First-principles data

| Formula | Symmetry | Functional | Remark | Energy of mixing from Cs2InCrCl6 and Cs2InCrI6 in the Fm-3m structure [meV/atom] |
|---|---|---|---|---|
| Cs2InCrI5Cl | I4mm, tetragonal | LDA | not the ground state; doubtful: it includes the strain energy of another functional's geometry | 8.236 |
| Cs2InCrI3Cl3 | Fmm2 | TPSS | doubtful: it includes the strain energy of another functional's geometry | 17.11 |